How well do first-principles methods describe Mg3(AsO4)2·8H2O (C2/m)?

Density
- calculated, r2SCAN+rVV10: 2.71 g/cm³
- measured: 2.61 g/cm³ (hoernesite, monoclinic)
- measured: 2.6 g/cm³ (hoernesite)
- measured: 2.609 g/cm³ (hoernesite, artificial)